DFT results

Calculations on polar orthorhombic HfO2 (space group 29) with cation-site Ca at 6.25% and compensating O vacancies on 3.12% of the O sublattice (in-plane cell vectors of the polar phase's (111) plane scaled by +2% biaxial strain, own orientation of lowest energy, one special quasi-random Hf30Ca2O62 cell) with DFT-LDA (remark: not checked against measurements) yield an energy above the polar Pca2_1 film of 0.0 meV per formula unit. Calculations on O-deficient, Ba-doped monoclinic ZrO2 (P21/c), 6.25% of cation sites holding Ba and 3.12% of O sites empty for charge neutrality (in-plane cell vectors of the polar phase's (111) plane scaled by 0% biaxial strain, own orientation of lowest energy, one special quasi-random Zr30Ba2O62 cell) with r²SCAN+rVV10 (remark: not checked against measurements; the monoclinic phase is strongly distorted) yield an energy above the polar Pca2_1 film of 47.1 meV per formula unit.